crystal, symmetry, theory, result
Li2TlHgF8, I-4m2, r2SCAN, magnitude of ms(Hg) with SOC 0.33 μB
Mg2FeWO6, P21/c, r²SCAN+U, magnitude of ms(Fe) with SOC 3.36 μB
VMnRhIr, Pmmm, r2SCAN, magnitude of ms(V) with SOC 1.18 μB; magnitude of ms(Mn) with SOC 3.33 μB; total spin magnetization with SOC 2.13 μB per formula unit
RbMg2PuCl8, P-1, r²SCAN+rVV10, magnitude of ms(Pu) with SOC 4.53 μB; total spin magnetization with SOC 4.85 μB per formula unit
Tl3UPu3Te8, R-3m, r²SCAN+rVV10, magnitude of ms(U) with SOC 2.11 μB; magnitude of ms(Pu) with SOC 4.78 μB
Mn2FeSbO6, P21/c, r²SCAN+U, magnitude of ms(Mn) with SOC 4.20 μB; magnitude of ms(Fe) with SOC 3.99 μB
Ni2IrCu, Cmmm, r2SCAN, magnitude of ms(Ni) with SOC 0.48 μB; magnitude of ms(Ir) with SOC 0.26 μB; total spin magnetization with SOC 1.16 μB per formula unit
Hf4MnCu, P4/mmm, r2SCAN, magnitude of ms(Mn) with SOC 3.74 μB; total spin magnetization with SOC 3.58 μB per formula unit
Co2Ti3W(PO4)6, R3, r²SCAN+U, magnitude of ms(W) with SOC 1.39 μB; total spin magnetization with SOC 2.04 μB per formula unit
ScAm6O12, R-3, r2SCAN, magnitude of ms(Am) with SOC 4.82 μB; total spin magnetization with SOC 32.02 μB per formula unit
SrAm2Ti2O7, I4/mmm, r²SCAN+U, magnitude of ms(Am) with SOC 5.66 μB
Rb3NpV2Se6, C2/m, r²SCAN+rVV10, magnitude of ms(Np) with SOC 3.07 μB; magnitude of ms(V) with SOC 2.19 μB; total spin magnetization with SOC 7.88 μB per formula unit
Ce3PuO4Cl4, P4mm, r²SCAN+U, magnitude of ms(Ce) with SOC 0.93 μB; magnitude of ms(Pu) with SOC 4.24 μB; total spin magnetization with SOC 7.82 μB per formula unit
CsPuNbO6, Imma, r2SCAN, magnitude of ms(Pu) with SOC 1.87 μB
HfTi4S8, R-3m, r2SCAN, magnitude of ms(Ti) with SOC 0.23 μB; total spin magnetization with SOC 0.72 μB per formula unit
K2ScPuTe4, P2/m, r²SCAN+rVV10, magnitude of ms(Pu) with SOC 4.77 μB